DFT results

polar orthorhombic (Pca21) ZrO2 with Al on 6.25% of the cation sites, Ga on 6.25% of the cation sites and compensating vacancies on 3.12% of the O sites, stress-free, one quasi-random Zr28Al2Ga2O62 cell, uniform polarization reversal with oxygen crossing the cation planes, through Pbcm by r2SCAN+rVV10 (remark: the polar phase is strongly distorted; includes an atom's hop to another site) -> volume per cation at the transition state 32.77 Å^3, calculated VBM–CBM gap (at the transition state) 4.00 eV
substrate-free HfO₂ film 6 cation layers thick, cut parallel to the (010) plane of the monoclinic P21/c crystal, ε_∥ = +1.5% (biaxial), no surface passivation by r2SCAN+rVV10 (remark: not checked against measurements) -> σ_xx of the identically strained bulk (x ∥ 5.16 Å in-plane lattice vector, tensile > 0) 4.34 GPa, in-plane stress perpendicular to the 5.16 Å cell edge in the bulk crystal at the same strain (tensile positive) 3.24 GPa, magnitude of the in-plane shearing stress parallel to the cell's 5.16 Å side in a bulk crystal under identical strain 0.97 GPa, surface stress along the 5.16 Å cell edge (tensile positive) 2.24 N/m, surface stress σ_s perpendicular to the 5.16 Å cell vector (negative if compressive) 7.77 N/m, magnitude of the surface stress f_xy (x along the 5.16 Å cell edge) 0.26 N/m
the gas-phase reaction GaBr3(NMe3) → GaBr3 + NMe3 by ωB97M(2)//PBE0-D3(BJ) (remark: this method missed its lab check) -> DH_298 (bond dissociation enthalpy) 157.9 kJ/mol
BCl₂/Ru(0001) by RPBE//rev-vdW-DF2 (remark: the same calculation in rev-vdW-DF2 missed its lab check; some starts fell apart, so it may be short-lived) -> formation energy referenced to gas-phase HCl, BH₃ and H₂ -2.14 eV
an isolated pair of neutral Ge and Sn atoms, lowest electronic state found, head-on collision, by centre-of-mass energy by scalar-relativistic r2SCAN (remark: not checked against measurements) -> apsis of the collision at 1000 eV 0.647 angstrom, apsis of the collision at 3000 eV 0.4626 angstrom
one Na atom on free-standing monolayer 1T-TiS2 with one S vacancy in the upper face by rev-vdW-DF2 on r2SCAN+rVV10 geometries (remark: the same calculation in r2SCAN+rVV10 missed its lab check) -> adsorption energy at the most stable site, relative to the isolated atom (positive = bound) 2.71 eV, E_TS (through-sheet penetration, free atom = 0) 1.01 eV, most favourable site energy, adatom on the perfect sheet taken as zero 0.11 eV, transition-state energy for passing through the sheet, relative to an adatom on the pristine sheet 3.83 eV
bare copper(111), reaction Ru(tmm)(CO)3 → Ru(tmm)(CO)2* + CO* (Ru(tmm)(CO)3 = tricarbonyl(trimethylenemethane)ruthenium) at a full inhibitor layer of trichloro(propyl)silane (bound by Si(nPr)Cl3 → SiC3H7Cl2* + Cl*; 2.0 per nm²), less one molecule per cell,, 1.48 nm² periodic slab model by r2SCAN+rVV10 (remark: not checked against measurements; a higher saddle may lie on the way; the inhibitors move aside, over an unknown barrier) -> saddle-point energy relative to the isolated reactants -0.80 eV, transition-state energy relative to the adsorbed state 0.42 eV, ΔE_TS, inhibited minus uninhibited surface, each at its best site -0.04 eV
solid Mo(iPr-amd)(C5Me5)(NtBu), molecular crystal, P212121, Z = 4 (primitive cell) by PBE0-D4//rev-vdW-DF2 (remark: the same calculation in rev-vdW-DF2 missed its lab check on differences between like compounds) -> sublimation energy excluding zero-point and thermal contributions 106.4 kJ/mol, sublimation enthalpy at 298 K from the static energy with a −2RT correction 101.5 kJ/mol, static sublimation energy (D4 dispersion term only) 127.4 kJ/mol
cubic yttrium oxide in Ia3̄, no. 206, substitutional fluorine on the oxygen site complexed with a hydrogen interstitial defect (F_O–Hᵢ), charge-state-specific ground-state geometry by DFT-HSE06 (remark: the pair may not be bound; not checked against measurements) -> thermodynamic transition level ε(+2/0) relative to the valence band maximum at a hydrostatic volumetric strain of -1.5% 3.150 eV, thermodynamic transition level ε(+2/0) relative to the valence band maximum at a hydrostatic volumetric strain of +1.5% 3.164 eV, ε(+2/0) − E_VBM at -2% (001) biaxial strain, lowest-energy orientation 3.154 eV, ε(+2/0) − E_VBM at +2% (001) biaxial strain, lowest-energy orientation 3.138 eV, defect level E(+2/0) − E_v in the most stable orientation, uniaxially stressed along [110] to -1% strain 3.159 eV, defect level E(+2/0) − E_v in the most stable orientation, uniaxially stressed along [110] to +1% strain 3.154 eV
substitutional Si at the Al site of the Σ5 (210)[001] symmetric tilt grain boundary in CsCl-type NiAl, most open Al substitutional site, solute coverage 1/0.73 nm⁻² by DFT-r2SCAN (remark: not checked against measurements) -> impurity segregation energy with respect to a substitutional lattice site in bulk NiAl (negative if bound) -0.26 eV
CuCl + F⁺ + 2e⁻ channel in the electron ionization of gas-phase CuFCl by B2GP-PLYP-D3(BJ)//ωB97X-D3(BJ) (remark: not checked against measurements) -> thermodynamic threshold energy at 0 K 20.21 eV
InGaZnO₄ (space group R3m) with 6.25% Ge substitution on the In sublattice (7.7×10²⁰ cm⁻³), crystalline, Ga and Zn in distinct layers, ordered neutral dopants, lattice constants fixed at pristine r2SCAN values, SOC neglected by DFT-r2SCAN (remark: not checked against measurements) -> penetration of the Fermi level into the conduction band 0.997 eV
wurtzite-structure AlN containing 16.7 at.% zinc and 16.7 at.% hafnium relative to total cations, (0001) film, equibiaxial strain 0%, one SQS realization (Al₃₂Zn₈Hf₈N₄₈), single polarization domain by DFT-PBEsol (remark: not checked against measurements) -> C11 301 GPa, C12 139 GPa, C13 122 GPa, C33 243 GPa, C44 87 GPa
bixbyite indium oxide, substitutional zinc on the indium site (ZnIn), charge 0, spin 1/2, on the In site with 6 O at a mean 2.19 Å, about C2 symmetry, nucleus: In with 6 O at 2.17 to 2.22 Å, 2.22 Å from the atom with the most spin, mean of 2 alike by DD-PBE0 on HSE06 geometries (remark: a lower, rearranged state exists) -> quadrupolar coupling constant C_Q of ¹¹⁵In 153 MHz, site spin magnetisation (Voronoi-cell integration) -0.004 electrons
polar o-phase (Pca21) Hf₀.₅Zr₀.₅O₂ (010) film with 6 layers of metal ions and vacuum on both sides, polar along c, Hf and Zr ordered in alternate layers, after adsorption of 2 H₂O on each face of the 27 Å² cell by r2SCAN+rVV10 (remark: the same calculation in HSE06 missed its lab check; sensitive to the arrangement of H; the k-mesh can miss a band edge) -> ionisation potential from the bulk valence band maximum averaged over the two faces 7.01 eV
free pair of neutral technetium and barium atoms, collision: head-on, energy: CM frame, electronic state: lowest found by scalar-relativistic CCSD(T) (remark: not checked against measurements) -> apsis of the collision at 10 eV 1.697 angstrom, apsis of the collision at 30 eV 1.488 angstrom, apsis of the collision at 100 eV 1.226 angstrom, apsis of the collision at 300 eV 0.977 angstrom, apsis of the collision at 1000 eV 0.716 angstrom
reaction TiCl4(g) + 1/2 Si2Cl6(g) + 7/2 H2(g) → TiSi(s) + 7 HCl(g) by rev-vdW-DF2 (remark: this method missed its lab check, putting depositions too far uphill) -> ΔE_el for the reaction 5.42 eV, reaction Gibbs energy at 200 °C with all gaseous species at partial pressures of 1 bar 4.02 eV, reaction Gibbs energy at 300 °C with all gaseous species at partial pressures of 1 bar 3.73 eV, reaction Gibbs energy at 400 °C with all gaseous species at partial pressures of 1 bar 3.44 eV
α-quartz silica in P3₂21, no. 154, fluorine interstitial defect (Fᵢ), atoms exchanged with reservoirs of the pure elements by DFT-HSE06 (remark: a lower state may be missing; not checked against measurements) -> formation energy (E_F = E_g/2) -0.85 eV, defect charge state q (E_F at midgap) -1 e, formation energy in the 0 charge state with the Fermi level at the valence band maximum 1.00 eV, formation energy in the -1 charge state with the Fermi level at the valence band maximum 3.06 eV
GaN:Ge (P6₃mc) with [Ge] = 9.2×10²⁰ cm⁻³ (2.08% of N sites), neutral dopants in a periodic supercell, undoped r2SCAN lattice parameters, without SOC by TASK on r2SCAN geometries (remark: not checked against measurements; the valence band edge is ill-defined) -> calculated mean energy of the majority-spin Ge p level in the gap (above the valence band edge) 0.72 eV, calculated bottom of the majority-spin Ge p level in the gap (above the valence band edge) 0.62 eV, calculated top of the majority-spin Ge p level in the gap (above the valence band edge) 0.79 eV, electron occupancy of the spin-up (majority) Ge p level in the gap 100 %, share on Ge of the majority-spin Ge p level in the gap 29 %
2H-molybdenum disulfide, hydrogen interstitial defect (Hᵢ), 2H polytype, at the measured lattice, charge 0, Cs symmetry, local vibrational mode: the 3rd highest of 3, a bend or wag of H across its bond to S by RPBE -> mode frequency (harmonic) 475 cm^-1
H-terminated Ge(100)-(2×1) (one H per dimer atom), band of the Ge-H stretch of GeH bonded to three Ge (2 modes per cell) at the reacting site after the step Ge-H* + MoO2Cl2 → Ge-MoO2Cl* + HCl, slab model with a cell area of 1.3 nm² by rev-vdW-DF2 (remark: not checked against measurements; the product may have lower forms) -> out-of-plane IR intensity per cell 20 km/mol
otherwise H-covered Si0.5Ge0.5(001)-2×1, strained to the lattice of Si (−2.0%), reaction SiHCl3(g) → SiHCl2* + Cl* (dissociative adsorption) at the two atoms of one dimer (bare Si and bare Si), 2.36 nm² cell by rev-vdW-DF2//r2SCAN+rVV10 (remark: not checked against measurements; one random arrangement of the alloy) -> energy of adsorption before reaction, with negative values for bound states -0.40 eV, reaction energy ΔE, separated reactants → product -2.20 eV
an O vacancy near the interface of amorphous Al2O3 on amorphous InGaZn4O7, 3.9 Å into the amorphous Al2O3 from interface 2, at a site bonded to 4 Al by DFT-HSE06 (remark: one site in one model) -> integrated spin density in charge state 0 0.00 μ_B, d_min(Al–Al) across the vacancy, q = 0 2.64 angstrom
IGZO in P2/m, no. 10, substitutional fluorine on the oxygen site complexed with substitutional nitrogen on the oxygen site (FO–NO), ordered cations, ground-state configuration in each charge state by DD-r2SCAN (remark: the pair may not be bound; the supercell may bias an open shell's anisotropy; not checked against measurements) -> dE_f/dε_∥ ((001) biaxial strain, tension positive, charge state +3, E_F = E_VBM) 90 meV/%, slope of defect formation energy vs. tensile strain, uniaxial stress along [100], charge +3, Fermi level at the valence band edge -4 meV/%
interstitial O in amorphous In-Ga oxide (In:Ga = 2:1), charge 0, as a peroxide ion, with O bonded to Ga at 2.02 Å, Ga at 2.02 Å, In at 2.30 Å, and O bonded to In at 2.20 Å, In at 2.21 Å by DFT-r2SCAN (remark: a learned potential made the glass) -> bond distance R_O–O 1.475 angstrom, ω_max of the defect (harmonic, host fixed) 853 cm^-1, mean Bader charge on those oxygen atoms -0.70 e
electron-attachment-induced dissociation of gaseous TaCl into Ta⁻ and a neutral chlorine atom by PBE0-D3(BJ)//ωB97X-D3(BJ) (remark: not checked against measurements; includes a large, rough spin-orbit shift; a ground state's spin is unsure; an atom's spin-orbit lowering may be too small) -> thermodynamic threshold energy at 0 K 4.19 eV
free pair of neutral nickel and selenium atoms, lowest electronic state found, classical scattering, repulsive part of the potential, vs. center-of-mass energy by scalar-relativistic MP2 (remark: not checked against measurements; less sure, as one determinant describes the pair poorly) -> σ_m at 100 eV 3.54 Å²
OH⁺ + V + 2e⁻ fragmentation channel of gas-phase V(OH) under electron ionization by CCSD(T)//ωB97X-D3(BJ) (remark: not checked against measurements; a ground state's spin is unsure) -> thermodynamic threshold energy at 0 K 17.29 eV
Ga₂O₃ (amorphous), Ga atom (bonded to 4 O at 1.79 to 1.91 Å), pristine, quenched model 1 by HSE06 on r2SCAN geometries (remark: such values missed their lab check; a learned potential made the glass) -> nuclear quadrupole coupling constant C_Q of ⁷¹Ga 21.6 MHz
Al(CH3CH(CH2)CH3)Br adsorbed on Al-terminated Al3Ti(110) by RPBE//rev-vdW-DF2 (remark: the same calculation in rev-vdW-DF2 missed its lab check) -> formation energy relative to Al(s), HBr(g), CH₄(g) and H₂(g) 1.44 eV
N₂H₄/Ir(111) by optB88-vdW//rev-vdW-DF2 (remark: the same calculation in rev-vdW-DF2 missed its lab check on binding energies) -> Gibbs free energy change on adsorption (harmonic) at 200 °C and 10 Pa -0.33 eV, Gibbs free energy change on adsorption (harmonic) at 300 °C and 10 Pa -0.07 eV, Gibbs free energy change on adsorption (harmonic) at 400 °C and 10 Pa 0.18 eV
the gas-phase dissociative ionization e⁻ + Co(CO)(NO)(CNMe) → Co(CO)(CNMe)⁺ + NO + 2 e⁻, CNMe: methyl isocyanide by ωB97M-V//ωB97X-D3(BJ) (remark: not checked against measurements; spin-contaminated) -> thermodynamic threshold energy at 0 K 7.16 eV